First-principles data

bare Si(100), with buckled dimers (p(2×2)), one impact of a neutral 5 eV F atom, incident along the normal, on a line that passes 1.79 Å from Si at the top and 0.84 Å from Si 1.4 Å below the top, slab at 0 K, at the moment of the greatest force on the projectile
functional: DFT (r2SCAN)
remark: not checked against measurements; one trajectory, not a mean
potential energy U, with U = 0 for the slab at rest and the projectile infinitely far away: -0.84 eV